{"formula": "amorphous In-Ga-Zn oxide (In:Ga:Zn = 2:3:1)", "case": "Zn atom (bonded to 4 O; 3.02 Å from the defect) at interstitial H (charge +1; as a hydroxyl; nearest metals Ga at 2.4 Å, In at 2.6 Å, In at 2.9 Å, Zn at 3.0 Å and Ga at 3.1 Å)", "xc": "r2SCAN meta-GGA", "remark": "such values missed their lab check; a learned potential made the glass; includes a lasting rearrangement of the glass", "⁶⁷Zn C_Q [MHz]": -3.7, "EFG asymmetry parameter η": 0.86}
{"formula": "amorphous phase of In-Ga-Zn-O with 3:1:1 cation stoichiometry", "case": "Zn atom (with a share of the trapped electrons; neighbours O at 1.95, 1.99 and 2.11 Å; nearest metal Ga at 2.34 Å; 3.88 Å from the defect) at interstitial H (charge -1; as a hydroxyl; nearest metals Zn at 2.3 Å, Zn at 2.4 Å, Ga at 2.5 Å, Ga at 2.6 Å and In at 2.6 Å)", "xc": "r2SCAN meta-GGA", "remark": "such values missed their lab check; a learned potential made the glass; it may ionize in a larger cell; metals trap two of the electrons, and in HSE06 such forms are almost never as stable as charge +1", "⁶⁷Zn C_Q [MHz]": 20.8, "EFG asymmetry parameter η": 0.75}
{"formula": "low-density amorphous InGaZnO4 (5.53 g/cm³)", "case": "Zn atom (bonded to 4 O; 3.54 Å from the defect) at an O vacancy holding two H (charge +2; as one H on metal and a hydroxyl; the missing O was bonded to 4 In; nearest metals In at 2.3 Å, In at 2.3 Å, In at 2.3 Å, In at 2.6 Å and Ga at 3.6 Å)", "xc": "HSE06 on r²SCAN geometries", "remark": "such values missed their lab check; a learned potential made the glass", "⁶⁷Zn C_Q [MHz]": 26.0}
{"formula": "amorphous Ga-Zn-O with Ga:Zn = 2:1", "case": "Zn atom (bonded to 4 O at 1.84 to 2.05 Å), quenched structure 2, no defects", "xc": "LAK on r²SCAN geometries", "remark": "such values missed their lab check; a learned potential made the glass", "⁶⁷Zn C_Q [MHz]": 31.5}